* ordered CdS₀.₆Se₀.₄ (space group R3m, rhombohedral), -0.75% uniaxial strain along [0001]: GGA-PBEsol electron band mass 0.08 m_0
* Mg2ZnO3 (space group P-3m1), +3% biaxial strain in the (0001) plane, other dimensions held: LDA electron band mass 0.30 m_0
* Na₂Cd₃Te₄ (space group P4̄3m, cubic): optB88-vdW electron band mass 0.09 m_0
* chromous oxide (space group P4₂/mmc, tetragonal), +1.6% biaxial strain in the (001) plane, other dimensions held: r²SCAN (remark: doubtful) electron band mass 1.01 m_0